When Ag2ICl2 in Immm, no. 71 is calculated with r2SCAN+rVV10, the electric field gradient Vzz at Ag is -3.12 ×10²¹ V/m², the electric field gradient asymmetry η at the silver nucleus is 0.48, the electric field gradient Vzz at I is -69.9 ×10²¹ V/m², the electric field gradient asymmetry η at the iodine nucleus is 0.02, the I NQCC (absolute value) is 1162 MHz and the highest-frequency I NQR line is 349 MHz.